Computed values

At the PBE level, Al3In2P3Sb2 (Cm) shows an E_form of -0.30 eV/atom. At the PET-OMat-S (machine-learned potential) level, Ni2AgCu (Fm-3m) shows an E_form of 0.24 eV/atom. At the r2SCAN level, orthorhombic NiTiSi4 (Amm2) (remark: doubtful: it includes the strain energy of another functional's geometry) shows an E_form of -0.13 eV/atom. At the MACE-MPA-0 (machine-learned potential) level, cubic CoMnRuSi (F-43m) shows an E_form of -0.42 eV/atom. According to PBE+D3(BJ), monoclinic Sb2P2Se3Te3 (Pm) has an E_form of 0.00 eV/atom. According to PBE, cubic Zr4C3N (Pm-3m) (remark: doubtful: it includes the strain energy of another functional's geometry) has an E_form of -1.19 eV/atom. At the LDA level, rhombohedral LiICl2 (R-3m) shows an E_form of -0.98 eV/atom. According to SevenNet-0 (machine-learned potential), 15R-silicon carbide has an E_form of -0.28 eV/atom. Experimentally, it has a formation enthalpy of -65.6 kJ/mol, or -0.34 eV/atom (15R, 298 K).